Computed values

Crystal & Case & Functional & Remark & Trajectory's peak potential energy above that of the defect-free crystal [eV] \\
\hline
WS$_2$ & S primary knock-on atom (PKA), 2H polytype, bonded to 3 W, 150-atom cell at 0 K, at r2SCAN+rVV10's lattice, kicked about 3° off [0001], 47° from pointing at a bonded neighbour, on a line that passes 0.2 Å from the S atom 3.1 Å ahead, one trajectory after a recoil of 35.7 eV & RPBE on r2SCAN geometries & not checked against measurements; may be off, as a trajectory didn't conserve energy well & 29.01 \\